An O atom (bonded to 1 In and 2 Ga at 1.80 to 2.15 Å) in amorphous indium-gallium oxide (1:2 In:Ga) (defect-free, quenched sample 6) was studied in r2SCAN with semicore states (remark: such values missed their lab check; a learned potential made the glass), where its quadrupole coupling C_Q of ¹⁷O equals 5.48 MHz.
a single Au adatom at a B step (with a triangular microfacet) of Al(111) was studied in transition-state theory on PBEsol with r2SCAN+rVV10's prefactor (remark: the same calculation in r2SCAN+rVV10 missed its lab check on barriers; the prefactor is assumed, and may be tenfold off; only a scale, as the barrier is under 3 kT), where its rate per path of descending the step by exchange (25 °C) equals 2.9e+11 s⁻¹, its rate per path of descending the step by exchange (100 °C) equals 3.9e+11 s⁻¹, its rate per path of descending the step by exchange (250 °C) equals 5.7e+11 s⁻¹ and its rate per path of descending the step by exchange (400 °C) equals 7e+11 s⁻¹.
the reaction HCOOH* → COOH* + H* on Ru(10-15) precovered with 1.8 (EtCp) per nm² (1.69 nm² cell) was studied in harmonic transition-state theory on rev-vdW-DF2 (remark: this method missed its lab check on clean surfaces' barriers; an adsorbed state may be short-lived; the saddle is mainly another motion than the bond's breaking), where its log10 of the forward rate constant in s⁻¹ (200 °C) equals 11.8, its log10 of the forward rate constant in s⁻¹ (300 °C) equals 12.0 and its log10 of the forward rate constant in s⁻¹ (400 °C) equals 12.2.
a single F adatom on bare rutile TiO2(110) was studied in transition-state theory on PBEsol with r2SCAN+rVV10's prefactor (remark: the same calculation in r2SCAN+rVV10 missed its lab check on barriers; depends on the slab's thickness), where its rate per path of hopping in the second easiest direction (25 °C) equals 2.8e-36 s⁻¹, its rate per path of hopping in the second easiest direction (100 °C) equals 1.4e-26 s⁻¹, its rate per path of hopping in the second easiest direction (250 °C) equals 1.7e-15 s⁻¹ and its rate per path of hopping in the second easiest direction (400 °C) equals 2.3e-09 s⁻¹.
A Ga atom (bonded to 5 O; 3.49 Å from the defect) at an O vacancy (charge +2; the missing O was bonded to 4 Zn; nearest metals Zn at 2.1 Å, Zn at 2.6 Å, Zn at 2.8 Å, Zn at 2.9 Å and Ga at 3.5 Å) in non-crystalline In–Ga–Zn oxide with [In]:[Ga]:[Zn] = 1:3:6 was studied in LAK on r2SCAN geometries (remark: such values missed their lab check; a learned potential made the glass), where its quadrupole coupling C_Q of ⁷¹Ga equals -6.5 MHz.
Within DD-PBE0, V_O in amorphous In-La-O (In:La = 5:1 at. ratio) (mean over sites) (remark: a learned potential made the glass; leaves out levels buried in the valence band, so may be too shallow; some of its traps are shallow in r2SCAN, and may ionise in a larger cell) is found to have a filled Kohn-Sham defect level relative to the conduction band minimum (charge 0) of -1.64 eV.
A complex of Si at the As position and H in an interstitial position (Si(As)–Hᵢ) in cubic BAs (space group F4̄3m) (charge 0, Cs symmetry, local vibrational mode: the 8th highest of 9, in a phonon gap) was studied in r²SCAN (remark: its lab check passed, but had no case like this), where its harmonic wavenumber equals 358 cm-1 and its harmonic wavenumber (³⁰Si in place of ²⁸Si at the defect's Si) equals 352 cm-1.
Within r2SCAN-D4/SMD//B3LYP-D4, the aqueous reaction H10F2N4Si4 (SMILES F[Si]1(F)N[SiH2]N[SiH2]N[SiH2]N1) + H2O → SiF2(OH)(NHSiH2NHSiH2NHSiH2NH2) (undissociated molecules at 1 mol/L in pure water, no explicit solvent) (remark: checked against only a few measurements) is found to have a Gibbs energy of reaction at 25 °C of -28.4 kJ/mol.